Computed values

| Compound | Case | Functional | Remark | Result |
|---|---|---|---|---|
| wurtzite aluminum nitride | Al-site Ir, charge 0, spin 1, about C3v symmetry, nucleus: Al with 4 N at 1.88 to 1.91 Å, 2.96 Å from the atom with the most spin, mean of 3 alike | HSE06 | - | quadrupole coupling eQVzz/h of ²⁷Al -2.45 MHz; field-gradient asymmetry η 0.03; net spin on the atom (in its Voronoi cell) 0.002 electrons; net d spin on the atom (in its PAW sphere) 0.001 electrons |
| theta-aluminum oxide | Al-site Si complexed with Al-site Mg, charge -1, spin 1/2, on the Al site with 4 O at a mean 1.77 Å and the Al site with 6 O at a mean 1.93 Å, about C1 symmetry, nucleus: Al with 6 O at 1.82 to 2.05 Å, 3.31 Å from the atom with the most spin | r2SCAN on HSE06 geometries | this charge is never the stable one | quadrupole coupling eQVzz/h of ²⁷Al 2.37 MHz; net spin on the atom (in its Voronoi cell) 0.017 electrons |